We ran HSEsol on ordered Mg$_{0.5}$Hg$_{0.5}$Se$_{0.75}$Te$_{0.25}$ (Pm, #6) (cell parameters taken from Cd$_{2}$Hg$_{2}$Se$_{3}$Te) and found that its computed energy band gap is 0.81 eV.
We ran vdW-DF on BGa₂N₄Y (Pm) (remark: doubtful) and found that its direction-averaged hole mass m$_{h}$ (harmonic mean) is 2.485 m_e.